Q: What does MACE-MPA-0 (machine-learned potential) give for orthorhombic YGa₃N₄ [Cmmm] (keeping the YSc₃N₄ lattice) (remark: without LO-TO splitting)?
A: The maximum zone-center phonon frequency (no LO-TO splitting) is 534 cm^-1.

Task: estimate the GGA-PBEsol result for Al4N3F3 [C2].
Answer: atomic volume 9.7 Å³/atom